PBEsol on HSE06 geometries gives Ru incorporated on the Zr sublattice (RuZr) in m-ZrO2 (charge +2, spin 1, about C1 symmetry, nucleus: O with 1 Ru at 1.99 Å and 2 Zr at 2.12 to 2.13 Å, 1.99 Å from the atom with the most spin) (remark: the ground state is unsure) an isotropic ¹⁷O hyperfine coupling a of -3.81 MHz, an axial ¹⁷O hyperfine coupling b (A∥ = a + 2b) of -3.96 MHz, a quadrupole coupling eQVzz/h of ¹⁷O of -5.59 MHz and a net spin on the atom (in its Voronoi cell) of 0.052 electrons.
PBEsol on HSE06 geometries gives Zr on Hf's site next to interstitial O in monoclinic HfO2 in P21/c (charge -1, spin 1/2, about C1 symmetry, nucleus: O with 1 O at 2.03 Å and 3 Hf at 2.08 to 2.20 Å, 2.03 Å from the atom with the most spin) (remark: this charge is never the stable one) an isotropic ¹⁷O hyperfine coupling a of -35.2 MHz, an axial ¹⁷O hyperfine coupling b (A∥ = a + 2b) of -61.3 MHz, a quadrupole coupling eQVzz/h of ¹⁷O of -3.94 MHz and a net spin on the atom (in its Voronoi cell) of 0.379 electrons.
HSE06 predicts that a complex of Y incorporated on the Al sublattice and Zn incorporated on the Al sublattice (YAl–ZnAl) in corundum (Al2O3) (charge +2, spin 3/2, about C1 symmetry, nucleus: O with 3 Al at 1.91 to 2.13 Å, with the most spin) (remark: the ground state is unsure) has an isotropic ¹⁷O hyperfine coupling a of -16.7 MHz, an axial ¹⁷O hyperfine coupling b (A∥ = a + 2b) of -38.0 MHz, a quadrupole coupling eQVzz/h of ¹⁷O of -12.0 MHz, a field-gradient asymmetry η of 0.29, a net spin on the atom (in its Voronoi cell) of 0.730 electrons and a net s spin on the atom (in its PAW sphere) of 0.012 electrons.